Within r²SCAN with HSE06 band edges, a Ga-for-Nb substitution (GaNb) in B-niobium pentoxide (in the growth that favours it most, with chemical potentials relative to the elements of -3.64 eV for Ga and -7.36 eV for Nb) (remark: not checked against measurements) is found to have a formation energy E_f of the defect with charge 0 for a Fermi level at the top of the valence band of 3.92 eV, a formation energy E_f of the defect with charge -2 for a Fermi level at the top of the valence band of 6.12 eV and a defect formation energy at mid-gap of 2.06 eV.
The band of the rock of CH3 bonded to Si (mixed with the antisymmetric Si-C stretch of CH3 bonded to Si; the 2nd highest in wavenumber of 3 such; 2 modes per cell) at the reacting site after the step Si-H* + SiMe3Cl → Si-SiMe3* + HCl on (2×1)-reconstructed Si(100) surface with each dimer atom capped by a single H (1.2 nm² cell) was studied in r²SCAN+rVV10 (remark: the product may have lower forms), where its lowest harmonic frequency in the band equals 741 1/cm and its harmonic wave number of the uppermost mode in the band equals 745 1/cm.
the reactant complex of the gas-phase protolysis MoO2Cl2 + HN(CH3)2 → MoO2(N(CH3)2)Cl + HCl (singlet) was studied in ωB97X-D3(BJ), where its Mo–Cl distance (bond broken in the reaction) equals 2.35 Å, its molybdenum-chlorine bond order from Mayer analysis for the bond that the reaction breaks equals 0.88, its H–N distance (bond broken in the reaction) equals 1.02 Å, its hydrogen-nitrogen bond order from Mayer analysis for the bond that the reaction breaks equals 0.94, its molybdenum–nitrogen distance for the bond that the reaction forms equals 2.29 Å and its Mo–N Mayer BO (bond made in the reaction) equals 0.45.
Within scalar-relativistic r²SCAN, the Rb + Hf system (two neutral atoms in free space) (lowest electronic state found) is found to have a highest occupied molecular orbital energy at a separation of 2.4 Å of -2.45 eV, a highest occupied molecular orbital energy at a separation of 2.6 Å of -2.34 eV, a highest occupied molecular orbital energy at a separation of 2.8 Å of -2.24 eV and a highest occupied molecular orbital energy at a separation of 3 Å of -2.14 eV.
Within RPBE ΔSCF on r²SCAN+rVV10 geometries, a C atom (bonded to 3 H and O; one of 4 alike) of intact adsorbed Hf(OMe)4 on bare TiN(100) (coverage 0.86 per nm²) (remark: its lab check passed, but had no case like this) is found to have a C 1s core-level binding energy (CLBE, Fermi-level reference, aligned to one measured peak) of 287.15 eV.
Within ωB97M-V without VV10//ωB97X-D3(BJ), gaseous SiFClBr2 (name: dibromochlorofluorosilane) is found to have a permanent dipole moment of 0.66 D and a static electronic polarizability (αxx + αyy + αzz)/3 of 11.6 Å^3.
the gas-phase silylation Ni(acac)2 + Si2H6 → Ni(SiH3)(acac) + SiH3OC(CH3)(CHC(CH3)(O)) (acac: acetylacetonate) was studied in ωB97X-D3(BJ) (remark: a ground state's spin is unsure), where its entropy of activation along the spin-triplet route from free reactants at 298 K (1 bar standard state) equals -192.1 J/(mol K) and its ZPE term in the triplet-channel enthalpy barrier referenced to infinitely separated reactants equals 8.6 kJ mol⁻¹.
A surface O atom (bonded to H and 2 Ti; level with the adsorbate-free surface's top heavy atom) beside reacted hexafluoroacetylacetone (enol) (split into C5HF6O2 (on Ti) and H (on O)) on pristine (101) facet of anatase TiO₂ (coverage 0.86 per nm²) was studied in r²SCAN ΔSCF on r²SCAN+rVV10 geometries (remark: its lab check passed, but had no case like this; other products may be lower), where its O 1s core-electron binding energy (CEBE) from the adsorbate-free substrate's vacuum level on a scale anchored to one measured line equals 537.35 eV, its ΔBE(O 1s) vs. the substrate peak equals 1.76 eV, its initial-state contribution to the O 1s core-level shift relative to the substrate peak equals 0.53 eV and its final-state (screening) contribution to the O 1s binding energy shift from the substrate line equals 1.23 eV.
Within rev-vdW-DF2, the reaction Mo(HN(CH3)2)N* → MoN* + HN(CH3)2* on Mo/N-terminated β-Mo2N(001) is found to have a Mo-N bond length in the transition state (breaking bond) of 3.07 Å, an absolute value of the transition-state imaginary frequency, frozen slab of 118 1/cm, a Bader charge on the adsorbate in the transition state (net) of -0.48 e and a ZPE correction to the forward barrier of -0.09 eV.
The reaction H* + H* → H2(g) (recombinative desorption) at two bonded surface atoms (Ge-H and Sn-H) on H-passivated Ge(110) (1.36 nm² cell) was studied in rev-vdW-DF2//r²SCAN+rVV10 (remark: r2SCAN+rVV10 missed its lab check on barriers; a higher saddle may lie on the way; the surface rearranged as it relaxed), where its activation energy equals 1.64 eV and its Ea,rev (from adsorbed products) equals 1.17 eV.
Within r²SCAN on HSE06 geometries, a Mn-for-Ga substitution (MnGa) in IGZO in P2/m, #10 (Ga and Zn ordered in rows, charge 0, spin 2, about Cs symmetry) is found to have a total gallium spin population of 0.02 electrons, a total indium spin population of 0.01 electrons, a total manganese spin population of 3.71 electrons, a total oxygen spin population of 0.23 electrons and a total zinc spin population of 0.03 electrons.
an isolated pair of neutral P and K atoms (lowest electronic state found, the interaction energy over the bare nuclei's repulsion) was studied in scalar-relativistic r²SCAN (remark: not checked against measurements), where its V(r)/[Z₁Z₂e²/(4πε₀r)] at a separation of 0.45 Å equals 0.101, its V(r)/[Z₁Z₂e²/(4πε₀r)] at a separation of 0.5 Å equals 0.0842, its V(r)/[Z₁Z₂e²/(4πε₀r)] at a separation of 0.6 Å equals 0.0612, its V(r)/[Z₁Z₂e²/(4πε₀r)] at a separation of 0.7 Å equals 0.0470, its V(r)/[Z₁Z₂e²/(4πε₀r)] at a separation of 0.8 Å equals 0.0367 and its V(r)/[Z₁Z₂e²/(4πε₀r)] at a separation of 0.9 Å equals 0.0280.
A Si atom (bonded to 2 H and 2 I) of intact adsorbed SiH2I2 on uncovered (111) face of CoSi₂ with a terminal silicon–cobalt–silicon trilayer (coverage 0.91 per nm²) was studied in PBEsol ΔSCF on r²SCAN+rVV10 geometries (remark: its lab check passed, but had no case like this; at best metastable, as a reacted form is lower), where its Si 2p3/2 core-level binding energy (CLBE, Fermi-level reference, aligned to one measured peak) equals 100.99 eV and its ΔBE(Si 2p3/2) vs. the substrate peak equals 1.41 eV.
polar orthorhombic (Pca21) HfO2 with Gd on 6.25% of the cation sites and compensating vacancies on 1.56% of the O sites ((001) film at +1% biaxial strain, one quasi-random Hf30Gd2O63 cell) was studied in PBEsol (remark: not checked against measurements), where its direction-averaged clamped-strain static permittivity equals 23.6, its low-frequency dielectric constant along the growth direction at constant strain equals 24.1, its mean optical dielectric constant equals 5.08, its static dielectric constant along the long a axis at fixed strain equals 20.8, its constant-strain static dielectric constant, b-axis component equals 26.0 and its static relative permittivity εr along the polar c-axis at constant strain equals 24.1.
Within HSE06 on r²SCAN geometries, a Ga atom (bonded to 5 O at 1.81 to 2.25 Å) in amorphous-phase Ga₂O₃ (defect-free, quenched sample 1) (remark: such values missed their lab check; a learned potential made the glass) is found to have a ⁷¹Ga quadrupolar coupling constant C_Q of 22.2 MHz.
Within r²SCAN, H_i near the a-Hf₀.₅Zr₀.₅O₂/a-SiO₂ interface (4.5 Å into the amorphous Hf0.5Zr0.5O2 from interface 1, bonded to 1 O at charge +2, bonded to 1 Hf + 1 Zr at charge -2, Fermi level at the VBM of amorphous Hf0.5Zr0.5O2, against H2 molecules) (remark: one site in one model; its depth differs with its charge; not checked against measurements) is found to have a formation energy (q = -1) of 3.41 eV.
Within scalar-relativistic r²SCAN, an isolated pair of neutral Cr and Zr atoms (lowest electronic state found, relative to the separate atoms) (remark: not checked against measurements) is found to have a pair interaction energy at an interatomic distance of 0.25 Å of 9898.5 eV, a pair interaction energy at an interatomic distance of 0.3 Å of 6583.3 eV, a pair interaction energy at an interatomic distance of 0.35 Å of 4390.9 eV, a pair interaction energy at an interatomic distance of 0.4 Å of 3034.4 eV, a pair interaction energy at an interatomic distance of 0.45 Å of 2178.5 eV and a pair interaction energy at an interatomic distance of 0.5 Å of 1599.1 eV.
Within r²SCAN+rVV10, Mg/Cu(100) (single adatom) (remark: this method missed its lab check on barriers) is found to have a lowest-barrier direction's hop activation energy of 0.281 eV.
the gas-phase dissociation GaHEt → GaH + C2H5 was studied in B2GP-PLYP-D3(BJ)//ωB97X-D3(BJ) (remark: not checked against measurements), where its D_0 equals 1.28 eV.
The [11̄0]-oriented step edge on the (110) face of ruthenium aluminide in Pm3̄m, #221 (unreconstructed, one layer high, from the vicinal (4 4 -1) surface with terraces 11.9 Å wide, lowest-energy edge termination in PBEsol at midway chemical potentials, whose least coordinated atom is Al with 7 neighbours, with 0.5 more Al atoms per period than the crystal and its terraces would have, mean over the Al atoms with 10 neighbours within 3.09 Å) was studied in PBEsol, where its displacement u⊥ from the bulk lattice site (normal to the vicinal plane, positive outwards) equals -0.02 Å and its average relative bond-length change Δd/d_bulk equals -0.4 %.
The C-H pair (Cᵢ–Hᵢ) in diamond (carbon) (charge -1, Cs symmetry, local vibrational mode: the 2nd highest of 7 found about its light atoms) was studied in r²SCAN, where its H→D isotope shift of the defect's harmonic vibrational frequency equals -8.7 1/cm, its ν(H)/ν(D) (harmonic, H → D at the defect) equals 1.005, its Δω_harm (¹²C→¹³C at defect C) equals -23.1 1/cm and its ¹²C→¹³C isotope shift of the harmonic frequency for one C atom 1.31 Å from the defect's C equals -36.6 1/cm.
Diffusion of interstitial As in bixbyite indium oxide (path: the lowest for long-range travel, charge +3) was studied in r²SCAN (remark: a rival form or path lies close; not checked against measurements), where its migration energy Em at ΔV/V0 = -1.5% (hydrostatic) equals 1.673 eV, its migration energy Em at ΔV/V0 = +1.5% (hydrostatic) equals 1.543 eV, its Em under [110] uniaxial stress at -1% strain (most favourable orientation) equals 1.625 eV and its Em under [110] uniaxial stress at +1% strain (most favourable orientation) equals 1.594 eV.
the product complex of the gas-phase reaction CoCp(CO)2 + Si(CH3)(OSiH3)3 → Co(CH3)(CO)2 + Si(OSiH3)3(cyclo[CHCHCHCHCH]) (singlet; second reactant: a molecular model of a methyl; surface modeled: a low-k organosilicate) was studied in ωB97X-D3(BJ), where its Co–C distance (bond broken in the reaction) equals 2.00 Å, its cobalt-carbon bond order from Mayer analysis for the bond that the reaction breaks equals 2.21, its Si–C distance (bond broken in the reaction) equals 5.02 Å, its silicon-carbon bond order from Mayer analysis for the bond that the reaction breaks equals 0.00, its cobalt–carbon distance for the bond that the reaction forms equals 2.00 Å and its Co–C Mayer BO (bond made in the reaction) equals 0.94.
Within LAK on r²SCAN geometries, an O atom (bonded to 4 In at 2.12 to 2.36 Å) in amorphous In-Zn-O with In:Zn = 5:1 (defect-free, quenched sample 1) (remark: such values missed their lab check; a learned potential made the glass) is found to have a ¹⁷O quadrupole coupling constant (C_Q) of 2.61 MHz.
Within r²SCAN+rVV10, atomic N adsorbed on Mo(110), with half a layer of O in threefold hollows (2×1) (coverage 0.89 per nm²) is found to have a net atoms-in-molecules (Bader) charge on the adsorbate of -1.34 e, an adsorption-induced work function change of 0.08 eV and an absolute net spin population of the adsorbate from Hirshfeld analysis of 0.00 μ_B.
Within HSE06, W in an interstitial position (Wᵢ) in monoclinic hafnium oxide (charge -3, spin 1/2, about C1 symmetry, nucleus: Hf with 7 O at 2.05 to 2.24 Å, 4.4 Å from the atom with the most spin) (remark: this charge is never the stable one) is found to have a spin density integrated over the atom's Voronoi cell of 0.007 electrons and a d-projected spin magnetization within the atom's PAW sphere of 0.006 electrons.
Within PBE0-D3(BJ)//ωB97X-D3(BJ), the gas-phase dissociation GaMe2(CH2SiMe3) → GaMe2 + CH2SiMe3 (remark: not checked against measurements) is found to have a D_0 of 3.20 eV.
Within r²SCAN+rVV10, H2 adsorbed on amorphous Si3N4 with 4.3 NH2 and 4.3 NH per nm², carrying the product of N-H* + Ru(EtCp)(dmpd) → N-Ru(EtCp)* + Hdmpd (1.16 nm² cell) (remark: includes a rearrangement of the surface; one patch of a glass that a learned potential made; the precursor's own reaction is doubtful; the reference surface relaxed to a lower form; the slab has a lower form) is found to have a closest H···Ru contact, H of the molecule to Ru of the surface of 1.71 Å, a largest adsorption-induced H–H bond stretch in the molecule of 18 % and a sum of the Bader net atomic charges over the adsorbed molecule of -0.05 e.
Within LAK on r²SCAN geometries, a Ga atom (bonded to 4 O; 3.21 Å from the defect) at an O vacancy holding two H (charge 0; as two H on metals; the missing O was bonded to 1 In, 1 Ga and 2 Zn; nearest metals Ga at 1.9 Å, Zn at 2.1 Å, Zn at 2.1 Å, In at 2.4 Å and Zn at 3.3 Å) in amorphous In-Ga-Zn oxide (In:Ga:Zn = 2:1:3) (remark: such values missed their lab check; a learned potential made the glass) is found to have a ⁷¹Ga quadrupolar coupling constant C_Q of 9.8 MHz.
Within r²SCAN, an O atom (bonded to 2 In and 1 Ga; to 2 In and 2 Ga without the defect; 2.52 Å from the defect) at an O vacancy (charge +2; the missing O was bonded to 1 In and 2 Ga; nearest metals Ga at 1.7 Å, Ga at 1.9 Å, In at 2.2 Å, In at 3.2 Å and Ga at 3.5 Å) in amorphous In-Ga oxide (In:Ga = 1:2) (remark: not checked against measurements; a learned potential made the glass; without the cell's charged background, about 0.2 eV higher per unit of positive charge; with the core hole its sign may differ) is found to have an initial-state O 1s core-level shift (CLS) from the mean O binding energy in the defect-free film of 0.43 eV and an O 1s BE shift (initial state only, same atom, defective minus pristine) of 0.42 eV.
The reaction O-H* + RuO4 → O-RuO3(OH)* at a full inhibitor layer of CF3COOH (bound by CF3COOH + OH* → C2O2F3* + H2O; 3.4 per nm²), less one molecule per cell, on OH-terminated amorphous SiO₂ (4.1 OH nm⁻²) (1.45 nm² cell) was studied in ωB97M-V//r²SCAN+rVV10 (remark: not checked against measurements; one patch of a glass that a learned potential made; the slab has a lower form), where its ETS − E(separated reactants) equals 0.99 eV, its activation energy from the adsorbed state equals 1.47 eV and its ETS(inhibited) − ETS(uninhibited), each at its best site equals 0.03 eV.
the gas-phase ion-pair formation e⁻ + EtPO3H2 → CH3CH2P(O)OH⁺ + OH⁻ + e⁻ (parent molecule: ethylphosphonic acid) was studied in CCSD(T)//ωB97X-D3(BJ) (remark: not checked against measurements), where its reaction threshold energy from thermochemistry at 0 K equals 10.72 eV.